First-principles data

| compound | space group | theory | computed VBM–CBM gap [eV] |
|---|---|---|---|
| AlB2Hf2Rh5 | P4/mbm | DFT-PBE | 0.00 |